Simulation summary

According to r2SCAN+D3(BJ), Hf2 Se7 Te1 Zr2 in Cm (+2% uniaxial deformation along [001]) has a maximum first-shell bond length around zirconium of 2.895 angstrom and a mean lateral strain ε_lat of -0.374 %.